Relaxed structures from a DFT study of C on P's site next to Sn on In's site in InP (F-43m)

They can include metastable forms, forms that only their symmetry keeps from distorting, and reference structures, such as a clean host or a free molecule. Many lattices were held, and may come from another functional. Learned potentials proposed many of the starting structures, and made any amorphous part.

A supercell with the defect (1 C, 107 In, 107 P and 1 Sn atoms), relaxed in r2SCAN:
216
Lattice="0 0 17.7201 0 17.7203 0 -17.7203 0 0" pbc="T T T"
In -11.813 0.001 -0.001
In -5.877 0 0
In -14.802 2.92 0.006
In -8.851 2.949 0.003
In -2.953 2.924 0
In -11.822 5.897 0.005
In -5.902 5.897 0.003
In -0.008 5.898 0.005
In -14.774 8.863 0.003
In -8.851 8.869 0.005
In -2.954 8.86 -0.001
In -11.817 11.82 0.003
In -5.873 11.849 0.005
In -8.851 14.775 0.005
In -2.761 14.931 0.192
In -0.164 17.529 0.192
P -16.302 1.431 1.455
P -4.358 1.404 1.498
P -10.336 1.474 1.478
P -13.31 4.41 1.47
P -7.358 4.404 1.486
P -1.477 4.417 1.476
P -16.247 7.381 1.475
P -10.339 7.386 1.478
P -4.428 7.383 1.477
P -1.478 10.343 1.475
P -13.32 10.366 1.481
P -7.363 10.357 1.47
P -10.334 13.293 1.475
P -4.384 13.349 1.454
P -16.32 13.366 1.501
P -13.296 16.245 1.475
P -7.37 16.244 1.476
C -1.431 16.198 1.522
Sn -0.175 14.942 2.778
In -2.761 17.528 2.79
In -14.786 0.016 2.926
In -11.823 2.946 2.949
In -5.858 2.905 2.941
In -14.77 5.901 2.949
In -8.849 5.895 2.947
In -2.949 5.898 2.945
In -11.827 8.874 2.948
In -5.899 8.87 2.949
In -0.009 8.855 2.945
In -8.854 11.817 2.949
In -2.969 11.833 2.926
In -11.809 14.776 2.945
In -8.851 17.715 2.945
In -17.718 2.937 2.956
In -14.803 11.849 2.962
In -5.89 14.764 2.956
P -1.499 1.431 4.371
P -13.305 1.465 4.427
P -7.375 1.472 4.423
P -16.247 4.427 4.427
P -10.339 4.424 4.425
P -4.425 4.422 4.423
P -13.294 7.384 4.425
P -7.378 7.385 4.425
P -1.478 7.381 4.427
P -16.252 10.338 4.422
P -10.338 10.34 4.425
P -4.418 10.351 4.427
P -13.291 13.298 4.422
P -7.381 13.294 4.427
P -1.452 13.366 4.354
P -16.32 16.219 4.354
P -10.334 16.245 4.427
P -4.384 16.265 4.371
In -0.027 0.016 5.888
In -8.854 2.947 5.899
In -2.948 2.92 5.871
In -14.771 2.955 5.903
In -11.813 5.906 5.902
In -5.901 5.9 5.899
In -0.004 5.901 5.904
In -14.77 8.861 5.904
In -8.859 8.86 5.902
In -2.95 8.863 5.9
In -17.711 11.849 5.871
In -11.814 11.816 5.904
In -5.908 11.817 5.903
In -14.803 14.758 5.871
In -8.854 14.771 5.904
In -2.969 14.794 5.888
In -11.817 17.717 5.9
In -5.873 17.714 5.871
P -16.247 1.465 7.369
P -10.337 1.472 7.379
P -4.426 1.472 7.375
P -13.292 4.429 7.382
P -7.381 4.427 7.38
P -1.483 4.41 7.363
P -16.249 7.384 7.38
P -10.337 7.383 7.381
P -4.426 7.384 7.379
P -13.293 10.339 7.381
P -7.382 10.338 7.382
P -1.472 10.366 7.354
P -16.252 13.298 7.383
P -10.337 13.295 7.38
P -4.418 13.294 7.369
P -13.319 16.239 7.354
P -7.363 16.25 7.363
P -1.478 16.245 7.378
In -0.006 8.874 8.847
In -11.827 14.773 8.847
In -2.954 0.001 8.86
In -11.814 2.949 8.86
In -5.901 2.948 8.856
In -0.005 2.946 8.85
In -14.772 5.906 8.86
In -8.858 5.905 8.858
In -2.948 5.897 8.851
In -11.814 8.861 8.86
In -5.903 8.86 8.86
In -14.769 11.816 8.859
In -8.859 11.818 8.86
In -2.95 11.82 8.857
In -5.899 14.771 8.851
In -0.009 14.776 8.865
In -14.774 17.717 8.857
In -8.851 17.715 8.851
P -13.295 1.472 10.336
P -7.379 1.472 10.338
P -1.476 1.474 10.337
P -16.249 4.424 10.335
P -10.337 4.428 10.337
P -4.425 4.426 10.338
P -13.292 7.383 10.337
P -7.381 7.383 10.337
P -1.475 7.385 10.335
P -16.249 10.34 10.336
P -10.337 10.339 10.337
P -4.426 10.341 10.336
P -13.293 13.295 10.336
P -7.378 13.295 10.335
P -1.478 13.293 10.339
P -16.247 16.245 10.34
P -10.339 16.242 10.335
P -4.428 16.243 10.338
In -14.775 2.947 11.82
In -8.859 2.949 11.814
In -2.95 2.949 11.823
In -11.815 5.905 11.815
In -5.903 5.905 11.815
In -0.006 5.895 11.825
In -14.772 8.86 11.814
In -8.858 8.861 11.815
In -2.948 8.869 11.823
In -11.813 11.818 11.814
In -5.901 11.821 11.82
In -0.004 11.817 11.819
In -14.77 14.771 11.819
In -8.849 14.773 11.825
In -2.949 14.775 11.822
In -11.822 17.715 11.823
In -5.902 17.717 11.823
In -0.008 17.716 11.822
P -16.251 1.472 13.298
P -10.336 1.472 13.294
P -4.423 1.47 13.3
P -13.293 4.428 13.292
P -7.381 4.428 13.292
P -1.468 4.404 13.316
P -16.249 7.385 13.296
P -10.337 7.383 13.292
P -4.425 7.382 13.294
P -13.292 10.338 13.291
P -7.381 10.34 13.293
P -1.483 10.357 13.31
P -16.247 13.294 13.293
P -10.339 13.295 13.296
P -4.425 13.297 13.298
P -7.358 16.235 13.316
P -1.477 16.244 13.304
P -13.31 16.25 13.31
In -2.953 0 14.796
In -11.817 2.948 14.772
In -5.903 2.95 14.77
In -0.012 2.905 14.815
In -14.775 5.9 14.773
In -8.859 5.906 14.771
In -2.95 5.897 14.771
In -11.814 8.86 14.771
In -5.901 8.864 14.772
In -0.005 8.87 14.774
In -14.771 11.817 14.765
In -8.854 11.821 14.773
In -2.948 11.849 14.8
In -17.718 14.764 14.783
In -11.823 14.772 14.774
In -5.858 14.779 14.815
In -14.803 17.715 14.8
In -8.851 17.717 14.771
P -13.298 1.472 16.248
P -16.251 4.422 16.248
P -10.336 4.426 16.248
P -13.295 7.384 16.248
P -7.379 7.382 16.248
P -1.476 7.383 16.246
P -10.337 10.341 16.248
P -4.426 10.345 16.248
P -7.375 13.297 16.248
P -10.336 16.243 16.246
P -1.456 1.404 16.316
P -7.373 1.469 16.251
P -4.423 4.42 16.251
P -16.247 10.352 16.255
P -13.305 13.294 16.255
P -1.499 13.349 16.289
P -4.358 16.223 16.316
P -16.303 16.266 16.289
In -0.027 11.833 17.704
In -14.786 14.794 17.704
